Calculated properties

Quantum ESPRESSO (PBE, equivalent core) predicts that the HO–Si(NH)–O–Si–H surface dimer under +1.5% strain has a O 1s shift of 0.35 eV and a Si 2p shift of the right atom of 1.22 eV.